First-principles data

HISS + one-dimensional multiphonon theory with HSE06 coupling gives a N vacancy defect neighboring a C dopant on a Si site in β-Si$_3$N$_4$ [No. 176] (N site with Si coordination number 3 and average bond distance 1.74 Å, supercell moment 1 μB for charge -2, 0 μB for charge -3, metastable atomic arrangement for charge -2) (remark: it has rearranged away from the named sites; the same atoms are lower as another defect; the repulsion is overstated; depends on where the coupling is taken; such values missed their lab check badly, and real capture can be far faster) a direct multiphonon capture cross-section at 300 K (electron capture at charge -2) of 9.3e-24 cm².
HISS + one-dimensional multiphonon theory with HSE06 coupling predicts that an Au dopant on a Hf site in ordered Hf$_{0.5}$Zr$_{0.5}$O$_2$ [No. 7] (total magnetic moment 1 μB for q = 0 and 0 μB for q = -1) (remark: the host also self-traps holes; near or past the s-wave limit, so it only shows fast capture; depends on where the coupling is taken; such values missed their lab check badly, and real capture can be far faster) has a direct multiphonon capture cross-section at 300 K (hole capture at charge -1) of 9.2e-15 cm².
DD-r²SCAN + one-dimensional multiphonon theory with HSE06 coupling gives a Si vacancy defect neighboring a Ti dopant on a Si site in 4H-SiC (Si(h) and Si(k) sites, total magnetization 3 μ_B (q = -1) and 2 μ_B (q = -2)) (remark: the same atoms are lower as another defect; the spin is unsure; the carrier moves to other atoms on the way, and a lower barrier may exist; from an extrapolated curve; other routes probably dominate; such values missed their lab check badly, and real capture can be far faster) a direct multiphonon capture cross-section at 300 K (electron capture at charge -1) of 5.2e-23 cm².
r²SCAN + one-dimensional multiphonon theory with HSE06 coupling gives an O vacancy defect neighboring a La dopant on an Al site in sapphire (Al$_2$O$_3$) (total magnetic moment 1 μB for q = -1 and 0 μB for q = -2) (remark: the spin is unsure; a lower electronic state was found; one charge would lose its carrier to a band; depends on where the coupling is taken; such values missed their lab check badly, and real capture can be far faster) a direct multiphonon capture cross-section at 300 K (electron capture at charge -1) of 3.8e-23 cm².
HISS + one-dimensional multiphonon theory with HSE06 coupling gives H in an interstitial position neighboring a W dopant on a Hf site in monoclinic HfO$_2$ [No. 14] (total spin moment of 2 μB in the -1 charge state and 1 μB in the -2 charge state, with a metastable structure in the -2 charge state) (remark: such values missed their lab check badly, and real capture can be far faster) a direct multiphonon capture cross-section at 300 K (electron capture at charge -1) of 1.4e-20 cm².
DD-r²SCAN + one-dimensional multiphonon theory with HSE06 coupling predicts that a Bi dopant on a Zn site in ZnO (total magnetic moment 0 μB for q = +3 and 1 μB for q = +2) (remark: one vibration describes it poorly; other routes probably dominate; such values missed their lab check badly, and real capture can be far faster) has a direct multiphonon capture cross-section at 300 K (electron capture at charge +3) of 2.5e-23 cm².
r²SCAN + one-dimensional multiphonon theory with HSE06 coupling gives an Al vacancy defect neighboring a Si dopant on an Al site in AlN (total magnetic moment 2 μB for q = 0 and 1 μB for q = -1) (remark: from an extrapolated curve; other routes probably dominate; such values missed their lab check badly, and real capture can be far faster) a direct multiphonon capture cross-section at 300 K (hole capture at charge -1) of 1.1e-17 cm².
HISS + one-dimensional multiphonon theory with HSE06 coupling gives a N dopant on an O site in argutite (GeO$_2$) (total magnetic moment 1 μB for q = 0 and 0 μB for q = -1) (remark: other routes probably dominate; such values missed their lab check badly, and real capture can be far faster) a direct multiphonon capture cross-section at 300 K (hole capture at charge -1) of 3.7e-18 cm².